{"formula": "HfZrO4", "sg": "Pc", "case": "interstitial O, net spin 0 μB at charge 0 and 1 μB at charge -1", "xc": "HISS + one-dimensional multiphonon theory with HSE06 coupling", "remark": "a lower electronic state was found; one charge is never the lowest (negative U); from an extrapolated curve; such values missed their lab check badly, and real capture can be far faster", "direct non-radiative multiphonon capture cross-section for electrons at 300 K, defect initially in charge state 0 [cm²]": 3.5e-18}
{"formula": "monoclinic hafnium dioxide", "case": "defect pair of Sr on the Hf site and Sn on the Hf site, charge -1, spin 1/2, about C1 symmetry, nucleus: Hf with 7 O at 2.04 to 2.21 Å, 2.17 Å from the atom with the most spin", "xc": "hybrid DFT (HSE06)", "remark": "this charge is never the stable one", "Voronoi spin population of the atom [electrons]": -0.006, "spin-up minus spin-down p occupation in the atom's PAW sphere [electrons]": -0.001, "integrated d spin density inside the atomic PAW sphere [electrons]": -0.005}
{"formula": "zinc blende GaN with Sr on 16.7% of the cation sites and Ge on 16.7% of the cation sites", "case": "stress-free, one quasi-random Ga32Sr8Ge8N48 cell", "xc": "DFT (r2SCAN)", "remark": "not checked against measurements", "a lattice parameter [Å]": 4.660}
{"formula": "alpha-cristobalite SiO2 (101) surface carrying 4.9 × 10¹⁴ single silanols/cm²", "case": "band of the Si-O stretch of O bonded to Ge and Si (mixed with the Ge-O stretch of O bonded to Ge and Si; one mode per cell) at the reacting site after the step Ge-O-H* + Hf(NMe2)4 → Ge-O-Hf(NMe2)3* + HNMe2 (earlier: GeCl4 binds at O-H and loses Cl as HCl, then H2O replaces the grafted group's Cl with OH, releasing HCl (three times)), supercell cross-section 1.6 nm²", "xc": "r²SCAN+rVV10", "remark": "the product may have lower forms", "mean bond distance of the stretching bonds [Å]": 1.603, "longitudinal interatomic force constant (Cartesian IFC) of the bond [eV/Å²]": 28.2, "share of the assigned vibration in the band [%]": 47}
{"formula": "substitutionally Sb-doped MgZnO2 (Pmc21), Sb_Mg on 3.12% of the Mg sites, 6.6×10²⁰ cm⁻³", "case": "ordered alloy, periodically repeated neutral dopants, lattice constants fixed at the undoped r2SCAN values, no SOC", "xc": "DFT (r2SCAN)", "remark": "not checked against measurements", "rigid-band Fermi level above the CBM of the pristine host at the same electron density [eV]": 0.752, "D(EF) for rigid bands of the pure host at matched electron density [per eV per cm³]": 1.6e+21}
{"formula": "4H-carborundum", "case": "defect pair of Sc on the Si site and C on the Si site, 4H polytype, charge 0, spin 1/2, on the hexagonal site of Si and the quasi-cubic site of Si, about Cs symmetry, nucleus: C with 1 C at 1.41 Å, 2 Si at 1.91 Å and 1 Sc at 2.23 Å, 3.31 Å from the atom with the most spin", "xc": "hybrid DFT (HSE06)", "smallest-magnitude principal value of the ¹³C hyperfine tensor [MHz]": 1.68, "A(¹³C) principal value (second largest in magnitude) [MHz]": 1.90, "largest-magnitude principal value of the ¹³C hyperfine tensor [MHz]": 20.4, "core-polarization contribution to the ¹³C isotropic hyperfine coupling constant [MHz]": -7.15}
{"formula": "aqueous cleavage of the Ti-N bond of Ti(OOH)(OH)2-NHTi(OH)3 (a cluster model of titanium nitride in peroxide) by HF2⁻", "case": "3 additional explicit waters, etchant concentration 1 mol/L, via initial coordination of the entering group to the metal", "xc": "PBE0-D3(BJ)/SMD//B3LYP-D4", "remark": "this method missed its lab check; includes the metal's uptake of water; the metal may hold too few waters; forms with a further bridge, which can be much lower, were left out", "relative Gibbs energy of the pre-reactive complex (25 °C, separated reactants as zero) [kJ mol⁻¹]": 8.8, "G(TS1) − G(separated reactants) for Ti–F formation at 25 °C [kJ mol⁻¹]": 15.7, "ΔG(separated reactants → intermediate) at 25 °C, with the bond still intact and a new ligand other than water on the metal [kJ mol⁻¹]": -34.8, "ΔG(separated reactants → product complex) at 25 °C [kJ mol⁻¹]": -91.5}
{"formula": "interstitial-type O defect near the boundary of non-crystalline Al2O3 on non-crystalline SiO2", "case": "at a depth of 2.6 Å in amorphous Al2O3 from interface 1, first shell of 1 Al + 1 Si for defect charge +1 and 1 Al + 1 Si for -2", "xc": "HISS", "remark": "one site in one model; shallow levels aren't counted; includes a wider rearrangement of the stack; the defect moves or rebonds away from this site; its depth differs with its charge", "equilibrium trap charge state with EF at Ev of a-Al2O3 [e]": 1, "thermodynamically stable charge state for EF at the a-Al2O3 CBM [e]": -2}
{"formula": "gas-phase protolysis Sc(MeCp)3 + HCOOH → Sc(HCOO)(MeCp)2 + MeCpH", "case": "MeCpH: 1-methylcyclopentadiene", "xc": "PW6B95-D3(BJ)//ωB97X-D3(BJ)", "remark": "the same calculation in ωB97M-V missed its lab check on activation energies", "activation enthalpy at 298 K relative to the separated reactants on the singlet surface [kJ mol⁻¹]": -37.6}
{"formula": "beta-gallia", "sg": "C2/m, No. 12", "case": "Al in an interstitial position, q = +3, without phonon-carrier scattering, orientational average", "xc": "PBEsol (partly with r²SCAN force constants) + T-matrix and Boltzmann transport", "remark": "the same calculation in r2SCAN missed its lab check on dopants that give free carriers; the defect's scattering is probably a little low", "defect concentration nd that lowers κL by 10% at 300 K [per cm³]": 1.7e+19, "defect concentration nd that lowers κL by 50% at 300 K [per cm³]": 2.8e+20}
{"formula": "substitutional W on the Cu site at the coincidence-site interface of Al-terminated θ-CuAl2(001) and N-terminated WC-structured TaN(0001)", "case": "one solute per 1.08 nm² of interface, lattice-matched at 3:15 surface cells with a 15° twist, mismatch strain of 0.1% and -3.7% taken up by TaN", "xc": "DFT (r2SCAN)", "remark": "not checked against measurements; an idealized interface, with no sites tried inside the TaN", "E_seg,min (from a substitutional site in bulk CuAl2, negative if bound) [eV]": -1.26}
{"formula": "2H-molybdenum(IV) sulfide", "sg": "P6_3/mmc, No. 194", "case": "defect pair of O on the S site and O on the S site, 2H polytype, at the measured lattice, charge 0, D3h symmetry, local vibrational mode: the 3rd highest of 4, shared by the defect's O and O, 2-fold degenerate", "xc": "DFT (r2SCAN)", "remark": "may lie within the host's longitudinal optical band", "ν_harm [1/cm]": 491}